First-principles data

## tetragonal KCuH₃ [I4/mmm, tetragonal]
r2SCAN results
remark: doubtful
mean electron mass: 0.30 electron masses

## rhombohedral Al₆GaP₄As₃ [R3m, rhombohedral], -0.8% biaxial strain in the (0001) plane
r2SCAN results
mean electron mass: 0.33 electron masses

## MgGe2Sn2O5 [Cm], on the lattice of MgCd2Sn2O5
HSE06 results
remark: doubtful: a control may not isolate what it is meant to, or may not be quite as described
mean electron mass: 0.54 electron masses

## orthorhombic LaZrNO₂ [Pmma, orthorhombic]
r2SCAN results
mean electron mass: 0.55 electron masses

## tetragonal ordered NaIn₀.₅Al₀.₅Se₂ [I4̄, tetragonal]
N12-SX results
mean electron mass: 0.26 electron masses

## monoclinic KCN₅O₂ [Cc, monoclinic], -0.5% biaxial strain in the (001) plane
PBEsol results
remark: doubtful
mean electron mass: 5.53 electron masses

## tetragonal strontium hafnium oxide, -0.75% uniaxial strain along [110]
HSE06 results
mean electron mass: 0.59 electron masses

## C10H8As3O6Ta [C2]
r2SCAN+D3(BJ) results
mean electron mass: 1.08 electron masses

## orthorhombic C₂H₆Cl₅SeTa [Cmc2₁, orthorhombic]
r2SCAN+D3(BJ) results
remark: doubtful
mean electron mass: 4.92 electron masses

## monoclinic C₁₄H₈S₂ [P2₁/c, monoclinic], on the lattice of C14H8Se2
HSE06+D3(BJ) results
remark: doubtful
mean electron mass: 2.37 electron masses

## monoclinic C₄H₈N₁₂S₆ [P2₁/c, monoclinic]
r2SCAN+D3(BJ) results
mean electron mass: 2.44 electron masses

## monoclinic Li₂CrBr₄ [C2/m, monoclinic], +1.6% biaxial strain in the (010) plane, other dimensions held
PBEsol results
mean electron mass: 1.20 electron masses

## tetragonal ordered Cs₀.₅Rb₀.₅CaP [P4mm, tetragonal]
vdW-DF3-opt1 results
mean electron mass: 0.26 electron masses

## rutile SnO2 [P42/mnm], +1.5% biaxial strain in the (100) plane
PBEsol results
mean electron mass: 0.17 electron masses
measured: unstrained SnO2 (P42/mnm): electron mass 0.3 m_e (density-of-states)

## ZnHF [Pmn21], on the lattice of MgHF
LAK results
mean electron mass: 0.36 electron masses

## C18H14O2Se2 [P-1], +1.5% biaxial strain in the (001) plane
r2SCAN+D3(BJ) results
remark: doubtful
mean electron mass: 1.08 electron masses